{"formula": "hexagonal La₂O₃", "case": "titanium on the lanthanum site, charge 0, spin 1/2, about Cs symmetry, nucleus: La with 7 O at 2.34 to 2.77 Å, 3.44 Å from the atom with the most spin", "xc": "DFT-HSE06", "remark": "hardly checked against measurements for such a metal; the isotropic part lacks core polarization", "smallest-magnitude principal value of the HFC tensor A(¹³⁹La) [MHz]": 27.1, "intermediate-magnitude principal value of the HFC tensor A(¹³⁹La) [MHz]": 28.9, "largest-magnitude principal value of the ¹³⁹La hyperfine tensor [MHz]": 29.3}
{"formula": "HfZrO4", "sg": "Pc", "case": "La on Zr's site next to La on Zr's site, polar orthorhombic phase, Hf and Zr in alternate (001) planes, charge -1, spin 1/2, about C1 symmetry, nucleus: La with 8 O at 2.30 to 2.85 Å, part of the defect, 2.3 Å from the atom with the most spin", "xc": "DFT-HSE06", "remark": "this charge is never the stable one; the isotropic part lacks core polarization", "smallest-magnitude principal value of the HFC tensor A(¹³⁹La) [MHz]": 55.9, "intermediate-magnitude principal value of the HFC tensor A(¹³⁹La) [MHz]": 56.5, "largest-magnitude principal value of the ¹³⁹La hyperfine tensor [MHz]": 214}